{"formula": "gas-phase dissociation Hthd → thd + H", "case": "parent molecule: 2,2,6,6-tetramethyl-3,5-heptanedione (enol), thd: the neutral radical of the 2,2,6,6-tetramethyl-3,5-heptanedionato ligand", "xc": "ωB97M-V//ωB97X-D3(BJ)", "remark": "not checked against measurements", "bond dissociation energy (BDE) at 0 K [eV]": 4.16}
{"formula": "the gas-phase dissociation NbF2Cl → NbF2 + Cl", "xc": "ωB97M-V//ωB97X-D3(BJ)", "remark": "not checked against measurements", "bond dissociation energy (BDE) at 0 K [eV]": 4.43}
{"formula": "ZrH₄ → ZrH₃ + H (gas phase)", "xc": "B2GP-PLYP-D3(BJ)//ωB97X-D3(BJ)", "remark": "not checked against measurements", "bond dissociation energy (BDE) at 0 K [eV]": 3.00}
{"formula": "the gas-phase dissociation InHMe → InMe + H", "xc": "PBE0-D3(BJ)//ωB97X-D3(BJ)", "remark": "not checked against measurements", "bond dissociation energy (BDE) at 0 K [eV]": 1.37}
{"formula": "SiH₂ClBr → SiHClBr + H (gas phase)", "xc": "r2SCAN-D4//ωB97X-D3(BJ)", "remark": "not checked against measurements", "bond dissociation energy (BDE) at 0 K [eV]": 3.63}
{"formula": "gas-phase dissociation Al(iPr)Cl2 → AlCl2 + iPr", "xc": "ωB97M-V//ωB97X-D3(BJ)", "remark": "not checked against measurements", "bond dissociation energy (BDE) at 0 K [eV]": 3.19}
{"formula": "dissociation of gaseous Ir(NH₂)₂ into Ir(NH₂) and NH₂", "xc": "r2SCAN-D4//ωB97X-D3(BJ)", "remark": "not checked against measurements", "bond dissociation energy (BDE) at 0 K [eV]": 3.68}
{"formula": "RhH₂F → RhHF + H (gas phase)", "xc": "r2SCAN-D4//ωB97X-D3(BJ)", "remark": "not checked against measurements; a species has a lower, rearranged form", "bond dissociation energy (BDE) at 0 K [eV]": 2.86}
{"formula": "gas-phase dissociation InBr3(thf) → InBr2(thf) + Br", "case": "thf: tetrahydrofuran", "xc": "PBE0-D3(BJ)//ωB97X-D3(BJ)", "remark": "not checked against measurements", "bond dissociation energy (BDE) at 0 K [eV]": 3.39}
{"formula": "the gas-phase dissociation Ni(N2) → Ni + N2", "xc": "ωB97M-V//ωB97X-D3(BJ)", "remark": "not checked against measurements; unsure, as CCSD(T) disagrees", "bond dissociation energy (BDE) at 0 K [eV]": 0.23}
{"formula": "dissociation of gaseous NiI(NH₂) into NiI and NH₂", "xc": "ωB97M-V//ωB97X-D3(BJ)", "remark": "not checked against measurements", "bond dissociation energy (BDE) at 0 K [eV]": 2.79}
{"formula": "dissociation of gaseous MoCl₂(CO)₂ into MoCl₂(CO) and CO", "xc": "r2SCAN-D4//ωB97X-D3(BJ)", "remark": "not checked against measurements; a ground state's spin is unsure", "bond dissociation energy (BDE) at 0 K [eV]": 2.13}
{"formula": "gas-phase dissociation MoCl4(PMe3) → MoCl3(PMe3) + Cl", "xc": "B2GP-PLYP-D3(BJ)//ωB97X-D3(BJ)", "remark": "not checked against measurements; a ground state's spin is unsure", "bond dissociation energy (BDE) at 0 K [eV]": 3.47}
{"formula": "MoH(CO) → Mo(CO) + H (gas phase)", "xc": "CCSD(T)//ωB97X-D3(BJ)", "remark": "not checked against measurements", "bond dissociation energy (BDE) at 0 K [eV]": 2.86}
{"formula": "dissociation of gaseous Zn(SH)₂ into Zn(SH) and SH", "xc": "CCSD(T)//ωB97X-D3(BJ)", "remark": "not checked against measurements", "bond dissociation energy (BDE) at 0 K [eV]": 3.65}
{"formula": "PFCl → PF + Cl (gas phase)", "xc": "CCSD(T)//ωB97X-D3(BJ)", "remark": "not checked against measurements", "bond dissociation energy (BDE) at 0 K [eV]": 3.41}